Computed values

Task: estimate the WC result for monoclinic Mg₂Ge₄TeS₂Se₃ in Cm (remark: doubtful: it includes the strain energy of another functional's geometry).
Answer: ΔH_mix relative to Mg₂Ge₄S₃Se₃ (Cm) and Mg₂Ge₄Te₃Se₃ (Cm) 7.103 meV per atom